Au12SbSn3 (Pmm2) by r2SCAN meta-GGA → volume 19 Å3/atom
Cu6GeZn (P-6m2), +1.6% biaxial strain in the (0001) plane by DFT (PBEsol) → unit cell dimension a 5.240 Å, lattice parameter c 4.144 Å, D_calc 8.751 g/cc, average nearest-neighbor distance ⟨d_NN⟩ 2.562 Å, d_min(Ge–first shell) 2.576 Å, maximum distance from Ge to its first-shell neighbors 2.620 Å
CN7Ti8 (Cmmm), +2% biaxial strain in the (001) plane by r2SCAN meta-GGA → volume 10 Å3/atom
SSeV (P-6m2) by PBE+D3(BJ) → computed energy band gap 0.0 eV
Al3Pt (Pm-3m) by rSCAN → electronic DOS in a window of about ±0.2 eV centered on the Fermi energy 0.420 states/eV per atom, Fermi velocity averaged over the Fermi surface 6.868 10⁵ m/s
La2CdGe (Amm2) by PET-OMAD-S (machine-learned potential) → volume 28 Å3/atom
AlGaInSb3 (Cc) by r2SCAN meta-GGA → hole eff. mass (directional harmonic avg.) 0.104 m_0, configurational energy relative to the ordered Cm structure containing 71% unlike pairs -1.406 meV/atom
C2Na2Pd (P-3m1), +2.4% biaxial strain in the (0001) plane by DFT (PBEsol) (remark: doubtful) → ε_∞ (isotropic average) 7.900, mean long-wavelength refractive index 2.811
MoTe8W3 (Pmm2), -1.5% biaxial strain in the (010) plane by DFT (PBE) (remark: doubtful) → CBM effective mass 0.41 m_0
Li2MnO8Ta3 (R3m), +1% uniaxial strain along [0001] by DFT (PBEsol) → net magnetization 0.3 μB per atom
NTi3Tl (Pm-3m) by DFT (PBEsol) → D_calc 8.363 g/cc, average nearest-neighbor distance ⟨d_NN⟩ 2.251 Å, unit cell dimension a 4.158 Å, ⟨d_NN⟩ (Tl site, 12-fold coordination) 2.940 Å; vs measured: a = 4.191 Å (perovskite)
Pt2AgZn (Pmmm) by r2SCAN meta-GGA → electronic DOS in a window of about ±0.2 eV centered on the Fermi energy 0.315 states/eV per atom, Fermi velocity averaged over the Fermi surface 8.599 10⁵ m/s
GdRuGeSi (Immm) by PBE+U → max. atomic spin moment m_s 6.910 Bohr magnetons
silver (Ag) by DFT (PBE) → incompressibility 89 GPa; vs measured: bulk modulus = 103 GPa (fcc, isothermal)
copper(I) oxide (Cu2O) (R-3m), +2.4% uniaxial strain along [1-100] by DFT (PBEsol) → frequency of the lowest Γ-point optical mode (negative values denote imaginary frequencies) 76.57 cm^-1
AlGaO3 (R-3), R-3 order with 62% unlike pairs by DFT (PBE) → volume 9 Å3/atom